## Pd2ZrCeSb2 (C2/m, #12), under uniaxial strain of -1.5% in the [11-20] direction
DFT (PBEsol) results
computed band gap: 0.00 eV

## Mn2HfS6 (P-3m1, #164)
rVV10 results
computed band gap: 0.00 eV

## CdHgZn2Te4 (P-42m)
hybrid DFT (HSE06) results
computed band gap: 1.25 eV

## RuNbZr (I4mm, #107), keeping the TaNbRu lattice
r2SCAN+SOC results
computed band gap: 0.00 eV